| Compound | Space group | Theory | Remark | Bulk modulus K [GPa] |
|---|---|---|---|---|
| Cs2MnCl5Br | I4mm | MACE-MPA-0 (machine-learned potential) | - | 6 |
| tetragonal Al2RhZr | #123 | PET-MAD-S 1.6 (machine-learned potential) | - | 145 |
| tetragonal Ga2CuPSe2 | #119 | PBEsol | - | 75 |
| Mg3Mn2HgSe6 | P3m1 | PBEsol | not the ground state | 51 |